Computed values

At the ωB97X-D3(BJ) level, gaseous SnMe3F⁻ (doublet, anion of: fluorotrimethyltin) (remark: the ion is at best metastable) shows a max Hirshfeld ρ_spin on one CH₃ ligand of 0.22 and an unpaired spin population on fluorine from Hirshfeld analysis of 0.12. At the ωB97X-D3(BJ) level, gaseous GaMe3(OH2)⁺ (doublet, cation of: aquatrimethylgallium) shows a max Hirshfeld ρ_spin on one CH₃ ligand of 0.76 and a Hirshfeld spin population on the aqua ligand of 0.01. At the ωB97X-D3(BJ) level, gaseous GeMe2(OH)2⁺ (doublet, cation of: dihydroxydimethylgermane) shows a max Hirshfeld ρ_spin on one CH₃ ligand of 0.64 and a net Hirshfeld spin on each coordinated OH group of 0.08. According to ωB97X-D3(BJ), gaseous GaMe3(NCMe)⁺ (doublet, cation of: (acetonitrile)trimethylgallium) has a max Hirshfeld ρ_spin on one CH₃ ligand of 0.76 and a Hirshfeld spin population on the acetonitrile ligand of 0.01.